Simulation summary

Within DFT (r2SCAN), NaNp₅S₈ (space group I4̄, tetragonal) is found to have a first-neighbor distance r(Np–S) of 2.83 Å and a first-neighbor distance r(Na–S) of 2.90 Å.